First-principles data

NiPtCuZn (F-43m) was studied in DFT-r2SCAN, where its Fermi-level density of states equals 0.20 per eV per atom.
Hf4C3N (Pm-3m) was studied in DFT-r2SCAN, where its Fermi-level density of states equals 0.16 per eV per atom.
Within DFT-r2SCAN, SrPtP (P-6m2) is found to have a Fermi-level density of states of 0.39 per eV per atom.
Within DFT-r2SCAN, LaCuGa5 (P4/mmm) is found to have a Fermi-level density of states of 0.38 per eV per atom.
YAg6In6 (Immm) was studied in DFT-r2SCAN, where its Fermi-level density of states equals 0.29 per eV per atom.
Within DFT-r2SCAN, Cr3CoIr4 (I4/mmm) is found to have a Fermi-level density of states of 0.72 per eV per atom.
Within DFT-r2SCAN, CoNi2Rh (Ama2) is found to have a Fermi-level density of states of 0.94 per eV per atom.
Within DFT-r2SCAN, Sc6PtAg5 (Immm) is found to have a Fermi-level density of states of 0.66 per eV per atom.
Fe4CoAl (P4/mmm) was studied in DFT-r2SCAN, where its Fermi-level density of states equals 0.59 per eV per atom.
BaPt2Zn2 (I4/mmm) was studied in DFT-r2SCAN, where its Fermi-level density of states equals 0.34 per eV per atom.
Nb3Mo3AlSn (R3) was studied in DFT-r2SCAN, where its Fermi-level density of states equals 0.50 per eV per atom.
Heusler Co2MnSi (Fm-3m) was studied in DFT-r2SCAN, where its Fermi-level density of states equals 0.28 per eV per atom.
Within DFT-r2SCAN, Ta2Pt3Zn (P4/mmm) is found to have a Fermi-level density of states of 0.41 per eV per atom.
Within DFT-r2SCAN, La4TiN5 (I4) is found to have a Fermi-level density of states of 0.22 per eV per atom.
Within DFT-r2SCAN, Nb4Al2C (Fd-3m) is found to have a Fermi-level density of states of 0.29 per eV per atom.
Ti3PN2 (P6_3/mmc) was studied in DFT-r2SCAN, where its Fermi-level density of states equals 0.64 per eV per atom.
ordered Hf0.25Zr0.75 (Pmm2) was studied in DFT-r2SCAN, where its Fermi-level density of states equals 0.71 per eV per atom.
Within DFT-r2SCAN, YRh2Ga3 (Cmcm) is found to have a Fermi-level density of states of 0.36 per eV per atom.
Sc8P3NS4 (R-3m) was studied in DFT-r2SCAN, where its Fermi-level density of states equals 0.35 per eV per atom.
La6RuPd2 (P21/c) was studied in DFT-r2SCAN, where its Fermi-level density of states equals 1.01 per eV per atom.
Ni13Pd2 (P-1) was studied in DFT-r2SCAN, where its Fermi-level density of states equals 1.16 per eV per atom.
BaHgIn3 (I4mm) was studied in DFT-r2SCAN, where its Fermi-level density of states equals 0.38 per eV per atom.
Y2CuAl3 (P3m1) was studied in DFT-r2SCAN, where its Fermi-level density of states equals 0.37 per eV per atom.
Zr8C5N3 (R-3m) was studied in DFT-r2SCAN, where its Fermi-level density of states equals 0.23 per eV per atom.
Ti2Ga3Al4 (C2/m) was studied in DFT-r2SCAN, where its Fermi-level density of states equals 0.40 per eV per atom.
Within DFT-r2SCAN, Cu8Au2Si (C2/m) is found to have a Fermi-level density of states of 0.31 per eV per atom.
Within DFT-r2SCAN, CaFe4Sn6 (Fmm2) is found to have a Fermi-level density of states of 0.51 per eV per atom.
ordered Hf0.5Zr0.5Ru (Fm-3m) was studied in DFT-r2SCAN, where its Fermi-level density of states equals 0.19 per eV per atom.
Ca8CuZn2 (C2/m) was studied in DFT-r2SCAN, where its Fermi-level density of states equals 0.80 per eV per atom.
Cu2GeTe2Se (Cmc2_1) was studied in r2SCAN+rVV10, where its Fermi-level density of states equals 0.058 per eV per atom.
Mg3Pt4Si2 (C2/m) was studied in DFT-r2SCAN, where its Fermi-level density of states equals 0.26 per eV per atom.
BaScAu (P4/nmm) was studied in DFT-r2SCAN, where its Fermi-level density of states equals 1.20 per eV per atom.